Within DFT-PBEsol, randomly located aluminum vacancy defects (V_Al) in cubic LiAl3 [#221] (Al-site fraction 8%, overall site fraction 5.8/100) is found to have a typical spacing from one lithium atom to the closest other lithium atom of 3.88 Å, a typical shortest Li–Al distance for each Li atom of 2.78 Å and a typical spacing from one aluminum atom to the closest other aluminum atom of 2.79 Å.